| crystal | space group | functional | energy of mixing from Sn2S3Se and Sn2S3Te in the Pmn21 structure [meV/atom] |
|---|---|---|---|
| Sn4S6TeSe | Pm, No. 6 | HSE06+D3(BJ) | 2.337 |